DFT results

## AlB2-type HfB2
PBEsol results
elastic constant C33: 478.1 GPa
elastic constant C44: 280.0 GPa
Poisson's ratio (Hill average): 0.134
longitudinal speed of sound in a polycrystal: 7.316 km/s
transverse speed of sound in a polycrystal: 4.756 km/s
elastic Debye temperature: 727.3 K
measured: Poisson's ratio = 0.12 (298 K), Debye temperature = 550 K

## TaNbMoP3 [P-6]
PBEsol results
elastic constant C33: 436.7 GPa
elastic constant C44: 202.0 GPa
Drude plasma energy (mean over directions): 3.885 eV
Drude plasma energy (in the basal plane): 3.753 eV
Drude plasma energy (along c): 4.136 eV
resistivity times mean free path, ρλ (mean over directions): 15.06 10⁻¹⁶ Ω m²